Compound	Space group	System	Functional	Calculated band gap [eV]
KAgO<sub>2</sub>	C2/c, monoclinic	-	PBEsol	1.28
AgC2N3	Pnma	-2% uniaxial strain along [001]	r2SCAN	4.02